First-principles data

Nb at the Cu(111)/Ru(0001) coincidence interface, one solute per 0.72 nm² of interface, lattice-matched at 13:12 surface cells with a 16.1° twist, mismatch strain of -2.7% and -2.7% taken up by Ru by DFT-r2SCAN (remark: not checked against measurements; an idealized interface, with no sites tried inside the Ru; the conductor would break within itself first) => solute energy on the Ru cleavage surface minus that on a substitutional site in bulk Cu (negative means segregation) -1.00 eV
tantalum at the Σ7 (321)[-111] symmetric tilt grain boundary in fcc copper, 1 solute atom per 0.96 nm² by DFT-r2SCAN (remark: not checked against measurements) => segregation energy to the free surface, referenced to a substitutional solute in bulk Cu, most favourable site on either fracture surface (negative favours segregation) -0.49 eV
Hf at the Cu(111)/TaN(0001) coincidence interface with Ta-terminated WC-type TaN, area per solute 0.66 nm², supercell with 4:3 surface cells, rotation angle 30°, in-plane strains in TaN of -0.6% and -0.6% by DFT-r2SCAN (remark: not checked against measurements; an idealized interface, with no sites tried inside the TaN; the host has moments that may be an artifact; the conductor would break within itself first) => E_seg^FS, solute from a bulk substitutional site in Cu to the Cu fracture surface (negative = binding) -0.12 eV
Ar at the coincidence interface of Cu(111) with bcc Ta(110), one solute per 0.78 nm² of interface, lattice-matched at 14:10 surface cells with a 10.2° twist, mismatch strain of 3.1% and -2.7% taken up by Ta by DFT-r2SCAN (remark: not checked against measurements; an idealized interface, with no sites tried inside the Ta; the conductor would break within itself first) => solute energy on the Ta cleavage surface minus that on a substitutional site in bulk Cu (negative means segregation) -6.00 eV
F at the coincidence interface of Cu(111) with Ti-terminated TiN(111), one solute atom per 0.66 nm², matched at 4:3 surface cells, rotated by 30°, TiN strained by -2.4% and -2.4% by DFT-r2SCAN (remark: not checked against measurements; an idealized interface, with no sites tried inside the TiN; the conductor would break within itself first) => free-surface segregation energy of a substitutional solute in bulk copper, segregated to the TiN fracture surface (negative if bound) -4.74 eV